hafnium titanate in I-4m2 by PBE (remark: doubtful) → mean electron mass 0.83 electron masses
HgZnPI in Pmm2, +1% biaxial strain in the (001) plane by mBJ → mean electron mass 0.24 electron masses
InSc2BN4 in P3m1 by PBE → mean electron mass 0.30 electron masses
K2PbSnBr6 in P4/mmm by PBE → mean electron mass 0.18 electron masses
Mo2Se3Te in Pmn21 by LDA (remark: doubtful) → mean electron mass 0.52 electron masses
BP in P-6m2, +2% biaxial strain in the (0001) plane by r²SCAN → mean electron mass 0.35 electron masses [observed: unstrained BP (zincblende, F-43m): electron mass = 0.67 m_e (300 K)]
PbSbS2Br in C2/m by WC → mean electron mass 0.29 electron masses
InAlSb2 in P-4m2, -1% biaxial strain in the (110) plane by PBE → mean electron mass 0.04 electron masses
Si3GeN4SeO in P1 by PBE (remark: doubtful) → mean electron mass 0.72 electron masses
BiSb5Te9, 2D sheet, +2% uniaxial strain in its plane, at right angles to a shortest lattice vector, other dimensions held by PBE → mean electron mass 0.09 electron masses
InScN2 in P3m1, +1% biaxial strain in the (0001) plane by PBE → mean electron mass 0.20 electron masses
Cu2InGaO4 in C2/m by r²SCAN → mean electron mass 0.48 electron masses